(Sc, Cl)-codoped ZrO$_{2}$ in the antipolar Pbca structure (3.12% cation and 1.56% anion substitution, respectively), zero stress, one Zr$_{31}$ScO$_{63}$Cl special quasirandom structure (SQS); GGA-PBEsol (remark: not checked against measurements); shortest axis of the pseudocubic unit cell: 5.034 Å; second-longest pseudocubic lattice parameter: 5.082 Å; pseudocubic long-axis length: 5.260 Å
La+P co-substituted HfO$_{2}$ with the tetragonal P42/nmc structure (cation-site fractions: 6.25% La, 6.25% P), zero stress, one Hf$_{28}$La$_{2}$P$_{2}$O$_{64}$ special quasirandom structure (SQS); r²SCAN (remark: not checked against measurements; the tetragonal cell is distorted, and is tetragonal only on average); shortest axis of the pseudocubic unit cell: 5.099 Å; second-longest pseudocubic lattice parameter: 5.122 Å; pseudocubic long-axis length: 5.216 Å
La-doped antipolar orthorhombic Pbca ZrO$_{2}$ with 6.25% La on the cation sites and 1.56% charge-compensating O vacancies on the O sites, in-plane lattice fixed to the polar phase's (111) plane at -1% biaxial strain, most stable orientation of this phase, one Zr$_{30}$La$_{2}$O$_{63}$ special quasirandom structure; LDA (remark: not checked against measurements); shortest axis of the pseudocubic unit cell: 4.998 Å; second-longest pseudocubic lattice parameter: 5.052 Å; pseudocubic long-axis length: 5.217 Å
N-substituted o-Hf$_{0.5}$Zr$_{0.5}$O$_{2}$ (Pca2₁, polar) with N on 3.12% of anion sites and compensating vacancies on 1.56% of O sites, in-plane lattice fixed to the polar phase's (001) plane at -2% biaxial strain, most stable orientation of this phase, one Hf$_{16}$Zr$_{16}$O$_{61}$N$_{2}$ special quasirandom structure; r²SCAN (remark: not checked against measurements); shortest axis of the pseudocubic unit cell: 4.952 Å; second-longest pseudocubic lattice parameter: 5.157 Å; pseudocubic long-axis length: 5.286 Å
antipolar orthorhombic (Pbca) ZrO2 with Zn on 6.25% of the cation sites and W on 6.25% of the cation sites, stress-free, one quasi-random Zr28Zn2W2O64 cell; r2SCAN+rVV10 (remark: not checked against measurements); shortest axis of the pseudocubic unit cell: 5.010 Å; second-longest pseudocubic lattice parameter: 5.070 Å; pseudocubic long-axis length: 5.236 Å
tetragonal (P42/nmc) HfO2 with La on 9.38% of the cation sites and V on 9.38% of the cation sites, stress-free, one quasi-random Hf26La3V3O64 cell; r²SCAN (remark: not checked against measurements; the tetragonal cell is distorted, and is tetragonal only on average); shortest axis of the pseudocubic unit cell: 5.122 Å; second-longest pseudocubic lattice parameter: 5.144 Å; pseudocubic long-axis length: 5.235 Å
non-polar orthorhombic (Pbcn) HfO2 with Sn on 6.25% of the cation sites, clamped to the polar phase's (001) plane at 0% biaxial strain, in its own lowest orientation, one quasi-random Hf30Sn2O64 cell; LDA (remark: not checked against measurements); shortest axis of the pseudocubic unit cell: 4.977 Å; second-longest pseudocubic lattice parameter: 5.186 Å; pseudocubic long-axis length: 5.556 Å
monoclinic (P21/c) HfO2 with Gd on 12.5% of the cation sites and F on 6.25% of the anion sites, stress-free, one quasi-random Hf28Gd4O60F4 cell; r²SCAN (remark: not checked against measurements); shortest axis of the pseudocubic unit cell: 5.189 Å; second-longest pseudocubic lattice parameter: 5.215 Å; pseudocubic long-axis length: 5.352 Å